First-principles data

Formula & Space group & System & Theory & Remark & Result \\
\hline
TiMoCN & I-4m2 & - & PET-MAD-S 1.6 (machine-learned potential) & - & mean atomic volume 10.0 Å^3/atom \\
SrHgSn & P63mc & +2% uniaxial strain along [0001], other dimensions held & rev-vdW-DF2 & - & DOS within ~0.2 eV of EF 0.201 states/eV per atom \\
Ni2CuAl2 & #156 & - & EAM (force field) & - & isotropic shear modulus μ (Hill approximation) 16.96 GPa; E_VRH 48.16 GPa; c11 123.7 GPa; c12 104.8 GPa; c13 69.87 GPa; c33 166.1 GPa \\
LaYO2H2 & #115 & superlattice with 1/1 periodicity & HSE06 & - & mh* (harmonic average over directions) 1.561 m0; isotropic shear modulus μ (Hill approximation) 68.78 GPa; E_VRH 173.3 GPa; isotropic Poisson ratio (VRH) 0.260; vL (polycrystal) 6.302 km/s; speed of sound (shear waves, polycrystal) 3.591 km/s \\
Li2TlAsI6 & #148 & - & r2SCAN & without LO-TO splitting & highest Γ-point phonon frequency 236 cm⁻¹ \\
Hg3Bi2I2 & #2 & - & vdW-DF3-opt2 & - & DOS within ~0.2 eV of EF 0.069 states/eV per atom \\
BaSrZnGe & R3m & - & r2SCAN & - & DOS within ~0.2 eV of EF 0.400 states/eV per atom; average vF 2.623 10⁵ m/s \\
TaWGe2Si2 & #12 & - & HSE06 & - & E_f -0.22 eV/atom \\